DFT results

Q: What does r2SCAN on HSE06 geometries give for Al on Ge's site next to P on Ge's site in alpha-quartz GeO2 in P3121 (charge +1, spin 1/2, about C1 symmetry, nucleus: Ge with 4 O at 1.72 to 1.83 Å, 1.83 Å from the atom with the most spin) (remark: HSE06, which gave the structure, may spread the hole too far; the isotropic part lacks core polarization)?
A: The a<sub>iso</sub>(⁷³Ge) is 12.6 MHz and the ⁷³Ge dipolar hyperfine constant T (A∥ = a<sub>iso</sub> + 2T) is 0.35 MHz.